compound	case	method	remark	point-defect segregation energy from bulk MoSi2 (negative if exothermic) [eV]
diffusion of the pair of substitutional Cl and a vacancy on Si sites along the coincidence interface of tetragonal MoSi2(110) with Si-terminated 3C-SiC(111)	matched at 4:9 surface cells, rotated by 0.1°, SiC strained by -2% and -2.3%	RPBE	the same calculation in r2SCAN missed its lab check; an idealized interface	-2.91
diffusion of the interstitial C along the coincidence interface of tetragonal MoSi2(110) with Ti-terminated TiN(111)	4:9 surface unit cells, twist angle 0.1°, in-plane strain in TiN of 0.9% and 0.6%	r²SCAN	this method missed its lab check; an idealized interface	-3.68